DFT results

ordered Mg₀.₂Zn₀.₈Cu₃ (space group P4/mmm, no. 123) | r2SCAN | zz component of the Mg electric-field-gradient tensor in its principal axis system 0.20 ×10²¹ V/m² | EFG asymmetry (Mg) 0.00 | absolute value of the nuclear quadrupole coupling constant of magnesium 0.969 MHz | highest Mg NQR frequency 0.291 MHz
BaPtZnSn2 (space group P4/nmm) | r2SCAN | bare intraband plasma frequency ħω_p 4.69 eV | smallest eigenvalue of the unscreened plasma frequency tensor 3.40 eV | first (lowest) plasmon energy 11.73 eV | negative of the ratio of the real to the imaginary part of the permittivity at 633 nm 0.20 | total solar absorptance of an opaque surface 43 % | luminous transmittance of a 10 nm thick film 33 %
HoI₂Cl (space group C2/m, no. 12) | r²SCAN+rVV10 | density-of-states mass m_d* for holes 1.2 m₀ | valence band effective density of states N_v at 300 K 3.3e+19 cm^-3 | VB1–VB2 splitting 0.39 eV
C₁₈H₁₂Dy₂O₁₄ (space group P1̄, no. 2) | r²SCAN+rVV10 | electron effective mass m_n* (density of states) 3.1 m₀ | N_c at 300 K 1.3e+20 cm^-3 | energy distance from the lowest conduction band to the next 0.22 eV | hole effective mass 33 m₀ | density-of-states mass m_d* for holes 15 m₀ | valence band effective density of states N_v at 300 K 1.5e+21 cm^-3
La₃Pt₁₃B₂ (space group P6/mmm, no. 191) | r2SCAN | density of states at the Fermi level 0.73 per eV per atom
SrLa₃Y₂Te₆ (space group C2/m, no. 12) | r²SCAN+rVV10 | average Bader charge of Sr 1.39 e | average Bader charge of La 1.47 e | average Bader charge of Y 1.69 e | average Bader charge of Te -1.53 e
HfPt₇Si₂ (space group I4/mmm, no. 139) | r2SCAN | average QTAIM atomic volume of Hf 11.4 Å³ | average QTAIM atomic volume of Pt 18.6 Å³ | average QTAIM atomic volume of Si 7.6 Å³
NaH₂As₃O₉ (space group P1̄, no. 2) | r2SCAN | m_e* (18° from [100]) 0.48 m₀ | m_e* at 9° from b 0.55 m₀ | effective electron mass at 10° to the ab-plane normal 0.66 m₀
C₁₆H₂₀CoN₁₄S₂ (space group P1̄, no. 2) | r²SCAN+rVV10 | shear modulus μ 6.6 GPa | E-modulus 17.5 GPa | Poisson's ratio (μ) 0.33 | crystallographic density D_x 1.64 g cm⁻³ | B 15.9 GPa | universal anisotropy index (5G_V/G_R + K_V/K_R − 6) 3.6
Sr₂LaInTe₄ (space group P2/m, no. 10) | r²SCAN+rVV10 | elastic stiffness constant C44 30.8 GPa | elastic stiffness constant C55 32.0 GPa | elastic stiffness constant C66 20.2 GPa | elastic stiffness constant C15 -16.6 GPa | elastic stiffness constant C25 12.8 GPa | elastic stiffness constant C35 -1.0 GPa
V₄OF₁₁ (space group P1, no. 1) | r²SCAN+U | ΔH_f -3.12 eV atom⁻¹
Ru₃IrO₈ (space group Immm, no. 71) | r2SCAN | Ru-site μ_spin magnitude (incl. SOC) 0.62 μ_B | Ir-site μ_spin magnitude (incl. SOC) 0.13 μ_B | total spin magnetic moment with spin-orbit coupling 0.67 μB per formula unit